Computed values

With HSE06, we obtain for Ge on Y's site next to Ge on Y's site in cubic Y2O3 (Ia-3) (in its lowest form at each charge) (remark: it may have changed its form; not checked against measurements) an ε(0/-2) − E_VBM at +2% (001) biaxial strain, lowest-energy orientation of 3.926 eV.